Calculated properties

Q: What does DFT (r2SCAN) give for Cd4ZnSTe4 [C2, no. 5]?
A: The volume is 32 Å³ per atom.